With r2SCAN meta-GGA, we obtain for tetragonal strontium nickel copper nitride (Sr2NiCuN) [P4/mmm, tetragonal] a bulk elastic modulus of 65 GPa.
With r2SCAN meta-GGA, we obtain for rhombohedral Pb3GeSe4 [R3m, rhombohedral] an Eg (r2SCAN, no SOC) of 0.62 eV.
With r2SCAN meta-GGA, we obtain for tetragonal calcium rhodium arsenide (CaRh2As2) [P4/nmm, tetragonal] an enthalpy of formation of -0.8 eV per atom.
Calculations on orthorhombic titanium vanadium antimonide (TiV2Sb) [Ama2, orthorhombic] with r2SCAN meta-GGA yield an enthalpy of formation of -0.3 eV per atom.